BaCaCu2Zn2 (space group P-3m1); DFT (r2SCAN); average atomic basin volume of barium from Bader analysis: 30.0 Å3; average atomic basin volume of calcium from Bader analysis: 13.8 Å3; average atomic basin volume of copper from Bader analysis: 23.9 Å3; average atomic basin volume of zinc from Bader analysis: 23.6 Å3
Mn3Cr4CmO12 (space group Im-3, no. 204); hybrid DFT (HSE06); computed min. direct gap: 3.13 eV; computed band gap in the presence of spin-orbit coupling: 3.12 eV
Sc4Pt7Ga6 (space group Im-3m, no. 229); DFT (r2SCAN); 400–700 nm absorption cross section per volume of a sphere in water in the small-particle limit: 13 μm²/μm³; 700–1350 nm absorption cross section per volume of a sphere in water in the small-particle limit: 3.5 μm²/μm³
Ca3Ag4In (space group P4/mmm, no. 123); DFT (r2SCAN); electronic density of states at the Fermi level N(EF): 0.50 per eV per atom
Rb2PuO3 (space group C2/m, no. 12); r2SCAN+U; E_form: -2.51 eV/atom
Rh2IrGa4 (space group Cmmm, no. 65); DFT (r2SCAN); stiffness coefficient c11: 300 GPa; stiffness coefficient c12: 139 GPa; stiffness coefficient c13: 130 GPa; stiffness coefficient c22: 312 GPa; stiffness coefficient c23: 110 GPa; stiffness coefficient c33: 292 GPa
BaZr4S8 (space group R-3m, no. 166); r2SCAN+rVV10; bare conduction-electron plasma energy Ep: 2.68 eV; unscreened plasma energy (minimum over polarisation directions): 0.70 eV; energy of the lowest-lying plasmon: 1.34 eV; energy width of the transparent range above the plasmon: 0.90 eV; αs (opaque sample): 69 %; fraction of daylight transmitted by a 10-nm-thick film: 76 %
CaRu2Ge2 (space group I4/mmm, no. 139); DFT (r2SCAN) (remark: metallic, and in good metals electrons carry most of the heat); electronic heat conductivity λe at 300 K by the Wiedemann–Franz–Lorenz law: 28 W/(m K); bulk-to-shear modulus ratio: 2.01; vl: 5.13 km/s; transverse elastic wave velocity vt: 2.80 km/s; average sound velocity: 3.13 km/s; Debye temperature: 355 K; minimum phonon thermal conductivity: 0.87 W/(m K)
Sn5As4Se (space group C2/m, no. 12); DFT (r2SCAN); bare conduction-electron plasma energy Ep: 7.28 eV; unscreened plasma energy (minimum over polarisation directions): 7.14 eV; energy of the lowest-lying plasmon: 15.95 eV; −ε1/ε2 at 633 nm: 0.04; αs (opaque sample): 28 %; fraction of daylight transmitted by a 10-nm-thick film: 11 %
Sr2GeS4 (space group P21/m, no. 11); r2SCAN+rVV10; 4s-projected electron count per Ge site in the occupied bands: 1.2; centre of gravity of the occupied Ge 4s states with respect to the top of the valence band: -10.10 eV; 4p-projected electron count per Ge site in the occupied bands: 2.3; 3p-projected electron count per S site in the occupied bands: 5.0; centre of gravity of the occupied S 3p states with respect to the top of the valence band: -1.92 eV
Ba2RhIn (space group Amm2, no. 38); DFT (r2SCAN); ħω_p: 2.41 eV; √⟨v_F²⟩: 4.09 ×10⁵ m/s; product of electrical resistivity ρ and carrier mean free path λ: 37.3 ×10⁻¹⁶ Ω m²; lowest Drude plasma frequency: 1.52 eV; Drude plasma energy (maximum over directions): 2.83 eV; ρλ product along the best axis: 27.5 ×10⁻¹⁶ Ω m²
yttrium sulfide (Y2S3) (space group R-3c, no. 167); r2SCAN+rVV10; energy separation between the two highest valence bands: 0.00 eV
Ca2CI (space group P2/m, no. 10); hybrid DFT (HSE06); computed band gap in the presence of spin-orbit coupling: 0.00 eV
KAgMnBr5 (space group C2/c, no. 15); r2SCAN+U+rVV10; magnetic moment: 0.00 μB/atom
Ba3MgAg3 (space group C2/m, no. 12); DFT (r2SCAN); stiffness coefficient c46: 0.3 GPa
Zr2AlN (space group P63/mmc); DFT (r2SCAN); ⟨ε2^inter⟩ (800–2500 nm): 23